DFT results

PBEsol predicts that the band of the O-H stretch of hydrogen-bonded OH bonded to Si (the 4th highest in wavenumber of 4 such; one mode per cell) at the reacting site before the step Si-O-H* + HfCl4 → Si-O-HfCl3* + HCl (earlier: SiCl4 binds at O-H and loses Cl as HCl, then H2O replaces the grafted group's Cl with OH, releasing HCl (three times)) on hydroxylated (101) face of α-cristobalite SiO2 with 4.9 OH nm⁻² present as single silanols (cell area 1.6 nm²) has a mean length of the stretching bonds of 1.005 Å.